{"formula": "amorphous SiO2 surface bearing 4.1 OH groups per nm²", "case": "reaction O-H* + Ru(EtCp)2 → O-Ru(EtCp)* + EtCpH (Ru(EtCp)2 = bis(ethylcyclopentadienyl)ruthenium) at a full inhibitor layer of acetic acid (bound by AcOH + OH* → C2H3O2* + H2O; 3.4 per nm²), less one molecule per cell,, slab cell with a surface area of 1.45 nm²", "xc": "HSE06-D3(BJ)//r²SCAN+rVV10", "remark": "not checked against measurements; one patch of a glass that a learned potential made; the slab has a lower form", "ΔETS (vs. separated reactants) [eV]": 1.35, "activation barrier from the adsorbed state [eV]": 2.20, "reaction energy to the adsorbed products, relative to the separated reactants [eV]": 0.68, "ΔE, separated reactants → separated products [eV]": 1.83}